1. the gas-phase dissociative ionization e⁻ + YCl2(OSiMe3) → YCl(OSiMe3) + Cl⁺ + 2 e⁻: B2GP-PLYP-D3(BJ)//ωB97X-D3(BJ) (remark: not checked against measurements) thermochemical threshold energy at 0 K 18.12 eV
2. alpha-quartz SiO2 (space group P3221), S on O's site next to a vacancy of Si, charge -1, spin 1/2, about C1 symmetry, nucleus: S with 1 O at 1.63 Å and 1 Si at 2.26 Å, part of the defect and with the most spin: DD-PBE0 on HSE06 geometries (remark: this charge is never the stable one) quadrupole coupling eQVzz/h of ³³S -45.3 MHz, net spin on the atom (in its Voronoi cell) 0.577 electrons
3. 4H-carborundum, sulfur–carbon defect pair (S_C–C_i), global-minimum configuration found for each charge state: HSE06 (remark: not checked against measurements) lowest principal value of the elastic dipole (positive if it expands the crystal) (charge +1, Fermi level at the valence band top) 12.3 eV, middle principal value of the elastic dipole (positive if it expands the crystal) (charge +1, Fermi level at the valence band top) 25.1 eV, highest principal value of the elastic dipole (positive if it expands the crystal) (charge +1, Fermi level at the valence band top) 53.3 eV
4. hexagonal lanthanum sesquioxide (space group P-3m1), iron-for-lanthanum substitution (Fe_La), total magnetic moment 7 μB for q = +2 and 6 μB for q = +1: DD-r²SCAN (remark: the host also self-traps holes; such values missed their lab check) vertical emission energy if radiative (hole capture at charge +1) 0.07 eV, vertical photoionization energy (hole release from charge +2) 2.48 eV